Calculated properties

* bare Mo(110), surface Mo atom (bonded to H and 10 Mo; level with the adsorbate-free surface's top heavy atom; one of 4 alike) beside the adsorbed product of the step SiH3* → SiH2* + H* (earlier: SiH4 dissociates at its bond to H), coverage 0.89 per nm²: r2SCAN ΔSCF on r2SCAN+rVV10 geometries (remark: its lab check passed, but had no case like this; the product may have lower forms) EB(Mo 3d5/2) (EF = 0, calibrated to one experimental line) 227.73 eV, Mo 3d5/2 core-level shift with respect to the substrate line -0.16 eV, initial-state contribution to the Mo 3d5/2 core-level shift relative to the substrate peak -0.03 eV, Mo 3d5/2 final-state shift vs. the substrate line -0.13 eV